We ran r²SCAN on Co transport along the coincidence interface of Cu(111) with TaN(0001) of WC type, N-terminated (matched at 4:3 surface cells, rotated by 30°, TaN strained by -0.6% and -0.6%) (remark: this method missed its lab check; an idealized interface) and found that its excess energy of Co on a substitutional site over the most favorable Co configuration there is 0.00 eV and its substitutional cobalt–copper vacancy pair energy relative to the most stable cobalt state there is 0.39 eV.